Task: estimate the SevenNet-0 (machine-learned potential) result for HfGe2Si3N8 (No. 5).
Answer: B_0 160 GPa

Task: estimate the MACE-MPA-0 (machine-learned potential) result for Nb3CN2 (No. 155).
Answer: B_0 340 GPa

Task: estimate the SevenNet-l3i5 (machine-learned potential) result for ZnCdSi2O6 (No. 146).
Answer: B_0 117 GPa

Task: estimate the PET-OMAD-S (machine-learned potential) result for GaAs (No. 186) (fixed InAs cell).
Answer: B_0 20 GPa
Measurements on unstrained GaAs (cubic, F-43m) find a bulk modulus of 75 GPa.

Q: What does DFT (PBE) give for BC2P (No. 17)?
A: The B_0 is 251 GPa.

Task: estimate the PET-OMat-S (machine-learned potential) result for AlPtW6 (No. 200).
Answer: B_0 254 GPa

Task: estimate the DFT (PBE) result for HfWC2 (P4/mmm) (on the lattice of HfTiC2).
Answer: B_0 287 GPa

Q: What does DFT (PBEsol) give for TaAlBa2O6 (No. 225) (R-3 before relaxation)?
A: The B_0 is 176 GPa.